According to r2SCAN+rVV10, a free-standing Hf₀.₅Zr₀.₅O₂ slab (parent phase: tetragonal P42/nmc, orientation: (101), cation layers: 6) (indexed on a 3.6 × 3.6 × 5.2 Å cell, Hf and Zr in alternate planes, with 2 H2O taken up on each face, doped with 1 Ti for Hf per 45 Å² cell, dopants in the outermost cation layer at the face with the higher vacuum level before doping) (remark: this method missed its lab check; the doped film is only metastable with the dopants in the middle) has a segregation energy from the film's middle (negative if favorable) of -0.232 eV per Ti.